DFT results

At the BEEF-vdW level, Cs3TlCd2Ti2O8 [P-4] shows a median energy of the optical transitions of 6.846 eV.
According to HSEsol, the (0001) hexagonal intermetallic VSn2 surface [P6422] (7.3 Å film) (remark: doubtful) has a work function of 4.30 eV.
At the PBEsol level, a (100) film of IrNi3B2 (about 11 Å thick ({111} on the underlying cubic axes), with Rh for the outermost Ir) shows a mean distance to the nearest neighbour of 2.071 Å, a height between the outermost atoms of 9.887 Å and a distance from a replaced site to the nearest atom of the rest of the film of 2.125 Å.
According to HLE16, the (100) orthorhombic cadmium mercury zinc telluride CdHg3ZnTe5 surface [Imm2] (6.8 Å film) has an ionization energy of 6.39 eV.
At the B3LYP level, tin-site manganese (Mn_Sn) in chalcopyrite zinc tin arsenide (1 in 10) shows a net spin moment of the cell of 3 μB and a largest spin moment on one atom of 3.651 μB.
At the PBEsol level, a neutral vacant carbon site (Va_C) (site 5 of 5) in rhombohedral hafnium titanium chromium carbide HfTi3CrC5 [R3m] (40-atom cell) shows a density of states within about 0.4 eV of the Fermi level of 0.332 states/eV per atom, a spin polarisation near the Fermi level of 15.93 %, a net spin moment of the cell of 1.59 μB and a largest spin moment on one atom of 1.245 μB.
At the PBEsol level, carbon-site germanium (Ge_C) in rhombohedral RbCrC2O6 [R-3] (1 in 8) (remark: doubtful: two programs disagree under PBEsol) shows a substitution energy of 0.92 eV.
According to SG4, tantalum-site tungsten (W_Ta) (next to 8 Ta) in orthorhombic intermetallic Ta8Pt [Fmmm] (1 in 32) (remark: doubtful: it includes the strain energy of another functional's geometry) has a substitution energy of -0.15 eV.